Relaxed structures from a DFT study of Se on P's site at the P core of the 90° Shockley partial in InP (F-43m)

They can include metastable forms and reference structures, such as a clean host or a free molecule. Learned potentials proposed many of the starting structures, and made any amorphous part.

The defect in the dipole's cell (In288P287Se, charge -2, net moment 1 μB), relaxed in r2SCAN:
576
Lattice="20.4103 -20.5032 0.021 22.9027 20.5032 -0.0398 0 0 16.707" pbc="T T T"
P 21.221 -17.525 0.022
In 23.616 -16.666 0.021
P 16.292 -14.078 0.021
P 23.507 -14.109 0.01
In 18.708 -13.232 0.018
P 11.415 -10.674 0.027
P 18.675 -10.671 0.011
In 21.089 -9.82 0.006
P 21.127 -7.262 0.003
In 30.635 -6.498 0.007
In 8.945 -6.377 0.023
In 23.538 -6.398 -0.002
P 30.613 -3.974 -0.007
P 37.64 -3.857 0.043
P 8.846 -3.82 0.024
In 3.961 -2.987 0.017
In 18.922 -2.982 -0.002
P 19.357 -0.448 -0.009
P 39.666 -0.426 -0.006
In 29.219 0.313 -0.009
In 1.121 0.423 0.018
In 8.188 0.401 0.043
In 37.23 0.443 0.019
P 22.079 2.99 -0.012
P 36.889 2.995 0.006
In 17.378 3.911 -0.006
In 24.508 3.85 -0.009
In 39.306 3.862 -0.011
P 31.91 6.291 0.026
P 24.606 6.411 -0.008
P 17.439 6.454 -0.001
In 27.035 7.24 -0.001
In 34.311 7.24 0.002
In 19.831 7.294 -0.009
P 12.642 9.798 -0.021
P 19.834 9.846 -0.003
P 27.056 9.808 -0.005
In 15.031 10.65 0.015
In 22.233 10.697 -0.01
In 29.478 10.659 0.009
P 29.438 13.228 -0.009
P 22.175 13.254 -0.011
In 17.354 14.089 0.009
In 24.582 14.1 -0.015
P 24.451 16.657 -0.025
In 19.601 17.526 -0.007
In 32.988 -3.173 0.123
P 3.544 -0.447 0.079
In 31.927 3.676 0.076
P 14.982 13.197 0.053
Se 32.719 -0.557 0.196
In 14.537 0.6 0.198
In 12.052 0.597 1.468
P 12.744 -3.723 1.933
In 12.663 -6.302 2.036
In 25.413 0.42 2
P 11.427 3.041 2.018
In 6.76 3.894 2.039
In 13.788 3.947 2.046
In 9.07 7.285 2.031
P 17.631 -17.498 2.115
In 20.038 -16.649 2.113
P 19.918 -14.093 2.104
P 27.087 -14.063 2.07
In 15.064 -13.229 2.114
In 22.322 -13.244 2.099
P 15.048 -10.657 2.102
P 22.278 -10.689 2.093
P 29.449 -10.679 2.073
In 31.857 -9.877 2.084
In 10.211 -9.777 2.121
In 17.473 -9.806 2.102
In 24.676 -9.829 2.091
P 24.695 -7.281 2.087
P 31.83 -7.345 2.084
P 10.225 -7.187 2.109
P 17.515 -7.243 2.104
In 19.942 -6.395 2.094
In 27.095 -6.437 2.084
P 27.171 -3.898 2.078
P 5.219 -3.827 2.117
P 20.09 -3.837 2.097
In 22.521 -2.964 2.079
In 29.543 -2.993 2.094
In 36.461 -2.961 2.135
In 7.641 -2.922 2.15
In 15.27 -2.928 2.06
P 30.189 -0.572 2.121
P 15.897 -0.441 2.115
P 22.946 -0.427 2.06
P 36.069 -0.428 2.126
In 4.79 0.426 2.145
In 18.268 0.43 2.102
In 40.874 0.454 2.059
P 4.397 2.973 2.083
P 18.508 2.988 2.079
P 25.734 2.976 2.057
In 28.214 3.775 2.067
In 35.628 3.808 2.114
In 20.905 3.858 2.078
P 21.005 6.417 2.079
P 28.259 6.358 2.073
P 35.553 6.385 2.087
P 13.841 6.48 2.077
In 30.702 7.185 2.118
In 16.243 7.281 2.086
In 23.411 7.276 2.079
P 16.236 9.827 2.099
P 23.434 9.838 2.079
P 30.712 9.783 2.091
In 18.626 10.683 2.084
In 25.849 10.687 2.079
P 18.57 13.236 2.084
P 25.807 13.251 2.076
In 20.958 14.098 2.077
In 28.225 14.114 2.081
P 20.827 16.652 2.066
In 23.217 17.509 2.061
P 22.865 20.058 2.061
In 34.196 -6.452 2.163
P 33.217 2.867 2.182
P 34.125 -3.904 2.252
P 7.242 -0.381 2.262
In 33.543 0.313 2.557
P 12.314 -0.422 3.856
In 11.636 -2.887 4.093
P 26.447 -0.445 4.148
In 28.897 0.327 4.065
In 37.345 0.463 4.115
P 14.925 2.974 4.117
P 7.879 3.102 4.15
In 24.524 3.844 4.142
In 10.269 3.94 4.117
P 10.261 6.481 4.12
P 21.234 -17.519 4.202
In 23.633 -16.663 4.197
P 16.303 -14.075 4.199
P 23.513 -14.108 4.188
In 18.717 -13.231 4.194
In 25.907 -13.25 4.177
P 11.417 -10.685 4.204
P 18.682 -10.673 4.186
P 25.855 -10.7 4.175
In 28.252 -9.864 4.167
In 13.827 -9.769 4.183
In 21.094 -9.823 4.183
P 21.131 -7.267 4.179
P 28.244 -7.329 4.171
P 13.851 -7.183 4.158
In 30.648 -6.545 4.181
In 16.301 -6.363 4.187
In 23.537 -6.398 4.174
In 9.023 -6.247 4.199
P 30.626 -4.041 4.15
P 37.689 -3.871 4.183
P 16.417 -3.8 4.192
P 23.667 -3.847 4.171
P 9.059 -3.639 4.207
In 3.934 -2.997 4.195
In 18.885 -2.962 4.176
In 26.078 -2.98 4.167
P 3.547 -0.452 4.189
P 19.342 -0.43 4.23
P 39.756 -0.422 4.163
In 1.143 0.432 4.175
In 14.71 0.401 4.192
In 21.775 0.438 4.164
P 29.387 2.892 4.17
P 22.093 2.99 4.158
P 36.914 3.002 4.193
In 17.313 3.838 4.157
In 39.323 3.87 4.171
P 31.905 6.263 4.211
P 17.408 6.399 4.169
P 24.621 6.413 4.156
In 34.305 7.225 4.177
In 12.657 7.298 4.164
In 19.804 7.259 4.165
In 27.048 7.26 4.15
P 12.64 9.835 4.165
P 19.821 9.817 4.166
P 27.081 9.835 4.159
In 15.037 10.662 4.184
In 22.219 10.68 4.166
In 29.507 10.707 4.166
P 15.001 13.204 4.208
P 22.165 13.238 4.164
P 29.506 13.295 4.16
In 17.376 14.083 4.173
In 24.57 14.089 4.162
P 24.433 16.645 4.155
In 19.639 17.527 4.159
In 31.905 3.634 4.264
In 32.924 -3.052 4.358
In 8.363 0.584 4.391
P 32.457 -0.571 4.791
In 10.847 0.587 5.658
P 30.215 -0.553 6.053
In 29.604 -3.016 6.216
P 36.269 -0.468 6.201
In 25.318 0.452 6.229
P 11.436 3.036 6.179
P 18.485 2.983 6.25
P 25.701 2.997 6.242
In 20.896 3.843 6.241
In 28.162 3.831 6.214
In 13.826 3.861 6.221
P 13.838 6.416 6.232
P 28.239 6.4 6.247
In 9.071 7.28 6.221
In 23.41 7.262 6.243
In 25.845 10.671 6.247
P 25.797 13.233 6.247
In 28.214 14.091 6.242
P 20.838 16.649 6.249
P 17.631 -17.505 6.305
In 20.04 -16.651 6.296
P 19.919 -14.094 6.286
P 27.087 -14.068 6.279
In 15.069 -13.224 6.282
In 22.324 -13.243 6.278
P 15.048 -10.655 6.266
P 22.283 -10.685 6.273
P 29.452 -10.679 6.257
In 31.854 -9.862 6.278
In 10.21 -9.776 6.285
In 17.473 -9.813 6.272
In 24.683 -9.818 6.26
P 17.517 -7.254 6.262
P 24.709 -7.267 6.262
P 31.843 -7.33 6.28
P 10.222 -7.186 6.285
In 34.226 -6.483 6.328
In 19.94 -6.402 6.264
In 27.114 -6.42 6.257
In 12.661 -6.303 6.27
P 5.198 -3.857 6.273
P 27.21 -3.875 6.257
P 20.08 -3.848 6.256
P 12.73 -3.718 6.275
In 22.504 -2.975 6.254
In 36.514 -3.018 6.271
In 7.607 -2.929 6.272
In 15.236 -2.911 6.302
P 6.996 -0.44 6.323
P 22.908 -0.437 6.256
In 4.629 0.42 6.313
In 18.109 0.437 6.305
In 40.914 0.451 6.251
P 4.387 2.978 6.272
In 35.65 3.828 6.292
In 6.76 3.885 6.266
P 21 6.406 6.25
P 35.56 6.397 6.267
In 30.682 7.218 6.262
In 16.229 7.264 6.255
P 16.233 9.814 6.266
P 23.43 9.825 6.251
P 30.704 9.806 6.257
In 18.627 10.665 6.255
P 18.579 13.216 6.252
In 20.965 14.093 6.255
In 23.226 17.515 6.251
P 22.921 20.071 6.252
P 34.181 -3.946 6.381
P 15.648 -0.375 6.417
P 33.247 2.884 6.395
In 33.894 0.371 6.66
P 10.573 -0.439 8.033
In 28.994 0.407 8.114
P 25.874 -10.652 8.35
In 28.278 -9.813 8.341
P 28.297 -7.265 8.345
P 13.882 -7.234 8.334
In 23.535 -6.398 8.348
P 30.768 -3.869 8.33
P 16.466 -3.843 8.348
P 23.665 -3.842 8.344
In 26.073 -2.959 8.321
In 11.261 -2.908 8.266
P 19.341 -0.449 8.344
P 26.513 -0.428 8.284
P 39.779 -0.448 8.347
In 21.745 0.446 8.328
In 37.383 0.404 8.274
P 7.937 2.976 8.331
P 22.072 2.994 8.338
P 29.366 2.956 8.305
P 15.006 3.108 8.333
In 10.296 3.891 8.278
In 17.381 3.909 8.343
In 24.501 3.857 8.327
P 10.257 6.437 8.3
P 24.602 6.417 8.341
P 17.441 6.454 8.344
In 12.658 7.25 8.319
In 34.298 7.236 8.349
In 19.835 7.29 8.342
In 27.029 7.251 8.34
P 12.647 9.788 8.326
P 19.835 9.842 8.348
P 27.051 9.817 8.344
In 22.236 10.689 8.343
In 29.474 10.663 8.347
P 22.178 13.247 8.345
P 29.436 13.231 8.339
In 17.383 14.038 8.345
In 24.585 14.093 8.341
P 24.457 16.65 8.338
In 19.636 17.497 8.343
P 21.236 -17.521 8.386
In 23.628 -16.656 8.379
P 16.284 -14.086 8.377
P 23.52 -14.098 8.367
In 18.703 -13.236 8.373
In 25.902 -13.198 8.351
P 11.41 -10.677 8.38
P 18.672 -10.675 8.365
In 13.832 -9.805 8.36
In 21.087 -9.822 8.359
P 21.124 -7.263 8.357
In 8.943 -6.374 8.375
In 16.321 -6.397 8.355
In 30.698 -6.422 8.355
P 37.69 -3.921 8.353
P 8.844 -3.818 8.377
In 3.966 -2.992 8.377
In 18.91 -2.983 8.351
P 3.567 -0.45 8.448
In 1.155 0.429 8.407
In 8.185 0.4 8.397
P 36.895 2.941 8.374
In 31.854 3.739 8.398
In 39.3 3.857 8.355
P 31.881 6.332 8.365
In 15.038 10.637 8.36
P 14.998 13.181 8.395
In 14.541 0.597 8.55
In 33.174 -3.089 8.554
P 33.929 -0.625 9.159
In 12.054 0.594 9.819
P 35.957 -0.624 10.145
P 12.742 -3.721 10.287
P 29.931 -0.485 10.285
P 27.086 -14.065 10.424
P 22.283 -10.684 10.445
P 29.444 -10.686 10.425
In 31.855 -9.904 10.428
In 24.683 -9.819 10.441
P 31.834 -7.374 10.424
P 24.71 -7.267 10.434
In 19.93 -6.405 10.446
In 27.112 -6.416 10.426
In 12.662 -6.3 10.389
P 27.202 -3.864 10.408
P 20.074 -3.845 10.45
In 22.499 -2.968 10.428
In 29.602 -3.03 10.402
In 15.268 -2.927 10.415
P 22.889 -0.425 10.424
In 25.324 0.449 10.367
In 40.875 0.448 10.448
P 4.401 2.971 10.441
P 11.428 3.037 10.37
P 18.509 2.99 10.433
P 25.698 2.993 10.417
In 35.528 3.704 10.433
In 28.163 3.812 10.412
In 6.762 3.893 10.394
In 13.791 3.942 10.399
In 20.907 3.859 10.436
P 35.502 6.309 10.428
P 21.005 6.419 10.437
P 28.24 6.386 10.43
P 13.844 6.474 10.428
In 9.068 7.279 10.382
In 16.247 7.27 10.436
In 23.413 7.274 10.436
P 16.24 9.814 10.448
P 23.434 9.836 10.438
P 30.703 9.81 10.44
In 18.63 10.672 10.442
In 25.85 10.683 10.438
P 18.574 13.223 10.448
P 25.808 13.247 10.436
In 20.963 14.085 10.437
In 28.226 14.109 10.437
P 20.833 16.64 10.435
In 23.222 17.504 10.425
P 22.865 20.053 10.434
P 17.639 -17.506 10.471
In 20.044 -16.647 10.471
P 19.917 -14.093 10.458
In 15.022 -13.273 10.463
In 22.323 -13.24 10.452
P 15.029 -10.691 10.454
In 10.209 -9.77 10.471
In 17.455 -9.827 10.454
P 17.503 -7.26 10.456
P 10.223 -7.182 10.461
In 34.216 -6.555 10.534
P 5.221 -3.831 10.477
In 36.499 -3.131 10.451
In 7.642 -2.924 10.507
P 15.898 -0.441 10.472
In 4.798 0.425 10.515
In 18.269 0.432 10.461
P 33.015 2.866 10.54
In 30.676 7.224 10.456
P 7.248 -0.383 10.621
P 34.159 -4.026 10.67
In 32.259 0.394 10.807
P 12.316 -0.422 12.21
In 11.637 -2.886 12.447
In 28.813 0.398 12.383
In 37.096 0.42 12.403
P 16.276 -14.105 12.545
P 23.508 -14.111 12.54
In 25.902 -13.255 12.529
In 18.695 -13.249 12.543
P 18.671 -10.688 12.537
P 25.847 -10.706 12.527
In 28.244 -9.877 12.517
In 13.827 -9.77 12.532
In 21.084 -9.832 12.532
P 21.126 -7.274 12.527
P 28.229 -7.341 12.516
P 13.851 -7.185 12.51
In 30.643 -6.607 12.516
In 16.3 -6.365 12.54
In 23.532 -6.402 12.519
P 30.603 -4.093 12.471
P 16.415 -3.801 12.547
P 23.662 -3.848 12.511
In 18.882 -2.962 12.534
In 26.07 -2.986 12.497
P 26.412 -0.44 12.484
P 39.576 -0.436 12.452
In 1.131 0.426 12.548
In 14.712 0.402 12.548
In 21.765 0.441 12.546
P 29.351 2.929 12.519
P 14.926 2.975 12.473
P 22.088 2.992 12.522
P 36.853 2.968 12.504
P 7.881 3.098 12.503
In 17.315 3.838 12.514
In 39.289 3.836 12.502
In 10.271 3.934 12.47
In 24.516 3.851 12.517
P 17.408 6.398 12.526
P 24.62 6.417 12.521
P 10.259 6.474 12.471
In 34.305 7.231 12.518
In 12.656 7.285 12.516
In 19.803 7.261 12.525
In 27.049 7.258 12.527
P 12.638 9.82 12.515
P 19.818 9.82 12.533
P 27.081 9.833 12.523
In 15.045 10.616 12.547
In 22.219 10.678 12.527
In 29.505 10.708 12.53
P 22.163 13.237 12.53
P 29.507 13.295 12.519
In 17.375 14.062 12.54
In 24.569 14.086 12.522
P 24.431 16.642 12.52
In 19.619 17.523 12.508
P 21.237 -17.523 12.557
In 23.634 -16.665 12.552
P 11.415 -10.682 12.551
In 9.024 -6.247 12.554
P 37.675 -3.886 12.57
P 9.062 -3.64 12.563
In 3.933 -3.001 12.555
P 3.539 -0.456 12.551
P 19.336 -0.43 12.595
In 31.839 3.767 12.617
P 31.876 6.349 12.569
P 15.014 13.15 12.585
In 32.897 -3.146 12.714
In 8.368 0.581 12.748
P 32.189 -0.667 13.216
In 10.851 0.586 14.014
P 30.191 -0.64 14.258
In 29.567 -3.13 14.547
P 11.437 3.036 14.535
P 17.607 -17.513 14.635
In 20.023 -16.664 14.638
P 19.904 -14.105 14.634
P 27.083 -14.075 14.63
In 22.312 -13.253 14.628
In 15.075 -13.218 14.635
P 15.051 -10.651 14.617
P 22.271 -10.695 14.623
P 29.443 -10.692 14.607
In 31.848 -9.884 14.627
In 10.213 -9.778 14.641
In 17.476 -9.812 14.624
In 24.67 -9.831 14.611
P 31.821 -7.352 14.633
P 17.521 -7.253 14.613
P 24.69 -7.279 14.61
P 10.225 -7.188 14.639
In 19.945 -6.401 14.616
In 27.093 -6.445 14.606
In 12.662 -6.303 14.623
P 5.2 -3.859 14.629
P 27.162 -3.896 14.593
P 20.09 -3.847 14.607
P 12.732 -3.718 14.629
In 22.516 -2.975 14.608
In 36.465 -3.027 14.647
In 7.609 -2.931 14.628
P 36.154 -0.472 14.576
P 22.942 -0.439 14.618
In 25.363 0.442 14.622
In 40.778 0.431 14.573
P 4.387 2.975 14.625
P 18.483 2.984 14.609
P 25.705 2.99 14.611
In 20.894 3.844 14.605
In 28.168 3.801 14.619
In 6.76 3.881 14.618
In 13.826 3.862 14.577
In 35.647 3.855 14.627
P 13.836 6.418 14.59
P 20.999 6.407 14.61
P 28.246 6.377 14.62
P 35.563 6.416 14.609
In 9.067 7.269 14.572
In 16.23 7.256 14.617
In 23.408 7.263 14.607
P 16.235 9.805 14.639
P 23.431 9.825 14.611
P 30.704 9.81 14.625
In 18.621 10.678 14.62
In 25.847 10.67 14.61
P 18.566 13.234 14.634
P 25.8 13.232 14.605
In 20.953 14.105 14.613
In 28.215 14.089 14.601
P 20.812 16.665 14.609
In 23.205 17.523 14.603
P 22.826 20.072 14.585
In 34.209 -6.525 14.677
P 34.147 -3.986 14.735
In 15.237 -2.91 14.658
P 6.997 -0.441 14.678
In 4.632 0.418 14.666
In 18.106 0.438 14.669
P 33.236 2.952 14.673
In 30.68 7.225 14.663
P 15.646 -0.373 14.775
In 33.807 0.456 14.793
P 10.575 -0.44 16.388
In 11.262 -2.909 16.621
P 26.651 -0.451 16.619
In 10.296 3.894 16.633
In 25.889 -13.217 16.703
P 25.85 -10.675 16.703
In 28.254 -9.853 16.694
In 13.838 -9.8 16.712
P 28.242 -7.315 16.698
P 13.887 -7.229 16.687
In 16.327 -6.392 16.707
P 16.475 -3.839 16.701
P 23.677 -3.842 16.696
In 26.091 -2.964 16.694
In 21.767 0.439 16.688
P 29.438 2.895 16.669
P 7.938 2.977 16.685
P 15.004 3.11 16.69
P 10.256 6.44 16.655
In 12.656 7.258 16.676
